[Ag(C₃H₃O₄)(H₂O)₃] in water, tetrahedral, singlet, ligand bound by 1 carboxyl O, protonated at carboxyl O; ligand, in any protonation state: malonate; B3LYP-D4/C-PCM with 12 explicit outer waters; dav(Ag–O_carboxyl) 2.309 Å; average Ag–OH₂ bond length 2.499 Å; number of hydrogen bonds donated to outer-sphere water molecules 5; hydrogen-bond number NHB (donor: outer waters, acceptor: solute) 7